When a recoiling Al atom in Al2O3 (corundum structure, bonded to 6 O, 190-atom cell at 0 K, kicked along [0.05 0.95 -1 -0.04], 38° from pointing at a bonded neighbour, on a line that passes 0.8 Å from the O atom 4.3 Å ahead, one trajectory after a recoil of 17.2 eV) is calculated with r²SCAN molecular dynamics, the residual Al vacancy count is 1, the residual O vacancy count is 0.00, the number of surviving interstitials, off-site atoms and antisites is 1, the N_repl (same-species replacements) is 0.00 and the final PKA displacement is 2.6 Å.

We ran r²SCAN molecular dynamics on a primary Al recoil in aluminum nitride (P6_3mc, no. 186) (wurtzite structure, bonded to 4 N, 192-atom cell at 0 K, kicked along [-0.51 0.89 -0.38 -1], 42° from pointing at a bonded neighbour, on a line that passes 0.5 Å from the N atom 4.3 Å ahead, one trajectory after a recoil of 51.4 eV) and found that its residual Al vacancy count is 1, its residual N vacancy count is 0.00, its number of surviving interstitials, off-site atoms and antisites is 1, its N_repl (same-species replacements) is 1 and its final PKA displacement is 4.4 Å.